Task: estimate the r2SCAN+rVV10 result for monoclinic Cs2SiB4S9 [C2].
Answer: mean Bader atomic volume of cesium 40.2 Å^3, mean Bader atomic volume of silicon 5.8 Å^3, mean Bader atomic volume of boron 4.1 Å^3 and mean Bader atomic volume of sulfur 30.7 Å^3

Q: What does r²SCAN give for melilite-type Gd2Be2GeO7?
A: The mean Bader atomic volume of gadolinium is 14.3 Å^3, the mean Bader atomic volume of beryllium is 1.4 Å^3, the mean Bader atomic volume of germanium is 7.2 Å^3 and the mean Bader atomic volume of oxygen is 13.7 Å^3.

Task: estimate the r²SCAN result for orthorhombic LaAu3Zn [Pnma].
Answer: mean Bader atomic volume of lanthanum 20.5 Å^3, mean Bader atomic volume of gold 23.4 Å^3 and mean Bader atomic volume of zinc 14.0 Å^3

Task: estimate the r2SCAN+U result for monoclinic MgMnF5 [P2_1/c].
Answer: mean Bader atomic volume of magnesium 4.7 Å^3, mean Bader atomic volume of manganese 7.8 Å^3 and mean Bader atomic volume of fluorine 14.5 Å^3

Task: estimate the r²SCAN result for monoclinic CaMg(TeO3)2 [C2/c].
Answer: mean Bader atomic volume of calcium 12.4 Å^3, mean Bader atomic volume of magnesium 5.4 Å^3, mean Bader atomic volume of tellurium 20.5 Å^3 and mean Bader atomic volume of oxygen 17.8 Å^3

Task: estimate the r²SCAN result for cubic Sc2RuCu [Fm-3m].
Answer: mean Bader atomic volume of scandium 10.7 Å^3, mean Bader atomic volume of ruthenium 26.1 Å^3 and mean Bader atomic volume of copper 18.7 Å^3

Task: estimate the r2SCAN+rVV10 result for C4H8N2O5 [Pnma].
Answer: mean Bader atomic volume of carbon 5.7 Å^3, mean Bader atomic volume of hydrogen 2.7 Å^3, mean Bader atomic volume of oxygen 17.6 Å^3 and mean Bader atomic volume of nitrogen 13.2 Å^3

Task: estimate the r²SCAN result for tetragonal Sc5Ni2Ag [I4/mcm].
Answer: mean Bader atomic volume of scandium 13.6 Å^3, mean Bader atomic volume of nickel 25.9 Å^3 and mean Bader atomic volume of silver 34.6 Å^3

Task: estimate the r²SCAN result for orthorhombic ScMgAg [Pnma].
Answer: mean Bader atomic volume of scandium 14.0 Å^3, mean Bader atomic volume of magnesium 7.7 Å^3 and mean Bader atomic volume of silver 40.5 Å^3

Q: What does r²SCAN give for cubic Sc2Co21B6 [Fm-3m]?
A: The mean Bader atomic volume of scandium is 9.4 Å^3, the mean Bader atomic volume of cobalt is 10.8 Å^3 and the mean Bader atomic volume of boron is 7.6 Å^3.

Task: estimate the r²SCAN result for KGeIO6 [P312].
Answer: mean Bader atomic volume of potassium 20.6 Å^3, mean Bader atomic volume of germanium 6.2 Å^3, mean Bader atomic volume of iodine 8.6 Å^3 and mean Bader atomic volume of oxygen 15.3 Å^3

Task: estimate the r²SCAN result for Hf3Ni [Pm-3n].
Answer: mean Bader atomic volume of hafnium 18.0 Å^3 and mean Bader atomic volume of nickel 21.1 Å^3

Q: What does r2SCAN+rVV10 give for HgAsP [P-1]?
A: The mean Bader atomic volume of mercury is 26.6 Å^3, the mean Bader atomic volume of arsenic is 21.3 Å^3 and the mean Bader atomic volume of phosphorus is 20.0 Å^3.

Q: What does r2SCAN+U give for monoclinic SrPuO2Br [P2_1/m]?
A: The mean Bader atomic volume of strontium is 18.8 Å^3, the mean Bader atomic volume of plutonium is 21.9 Å^3, the mean Bader atomic volume of oxygen is 16.0 Å^3 and the mean Bader atomic volume of bromine is 42.5 Å^3.

Task: estimate the r²SCAN result for tetragonal Ca2NiCuN [P4/mmm].
Answer: mean Bader atomic volume of calcium 13.6 Å^3, mean Bader atomic volume of nickel 18.4 Å^3, mean Bader atomic volume of copper 28.0 Å^3 and mean Bader atomic volume of nitrogen 13.6 Å^3

Q: What does r²SCAN give for Sr2AgGa5 [Cmcm]?
A: The mean Bader atomic volume of strontium is 19.3 Å^3, the mean Bader atomic volume of silver is 29.3 Å^3 and the mean Bader atomic volume of gallium is 22.2 Å^3.

Task: estimate the r²SCAN result for rhombohedral LaIrPd2Al4 [R-3m].
Answer: mean Bader atomic volume of lanthanum 25.4 Å^3, mean Bader atomic volume of iridium 26.7 Å^3, mean Bader atomic volume of palladium 25.9 Å^3 and mean Bader atomic volume of aluminum 10.3 Å^3

Q: What does r2SCAN+U give for CrVO4 [P21]?
A: The mean Bader atomic volume of chromium is 7.7 Å^3, the mean Bader atomic volume of vanadium is 6.3 Å^3 and the mean Bader atomic volume of oxygen is 11.5 Å^3.

Task: estimate the r²SCAN result for RaAm(CO3)2F [R-3m].
Answer: mean Bader atomic volume of radium 26.7 Å^3, mean Bader atomic volume of americium 16.6 Å^3, mean Bader atomic volume of carbon 3.1 Å^3, mean Bader atomic volume of oxygen 13.3 Å^3 and mean Bader atomic volume of fluorine 15.3 Å^3

Q: What does r²SCAN give for Sc2ZrN3 [Immm]?
A: The mean Bader atomic volume of scandium is 8.8 Å^3, the mean Bader atomic volume of zirconium is 11.0 Å^3 and the mean Bader atomic volume of nitrogen is 13.6 Å^3.

Q: What does r2SCAN+rVV10 give for monoclinic VMoTe4 [Cm]?
A: The mean Bader atomic volume of vanadium is 11.0 Å^3, the mean Bader atomic volume of molybdenum is 16.1 Å^3 and the mean Bader atomic volume of tellurium is 30.6 Å^3.

Task: estimate the r²SCAN result for rhombohedral Nb3V3Ir2 [R32].
Answer: mean Bader atomic volume of niobium 14.4 Å^3, mean Bader atomic volume of vanadium 10.9 Å^3 and mean Bader atomic volume of iridium 23.3 Å^3

Task: estimate the r2SCAN+rVV10 result for orthorhombic NaMgIn2Br5 [Cmc2_1].
Answer: mean Bader atomic volume of sodium 9.9 Å^3, mean Bader atomic volume of magnesium 6.2 Å^3, mean Bader atomic volume of indium 31.0 Å^3 and mean Bader atomic volume of bromine 38.7 Å^3

Q: What does r²SCAN give for TiCuAu2 [Pmmm]?
A: The mean Bader atomic volume of titanium is 10.4 Å^3, the mean Bader atomic volume of copper is 11.3 Å^3 and the mean Bader atomic volume of gold is 20.6 Å^3.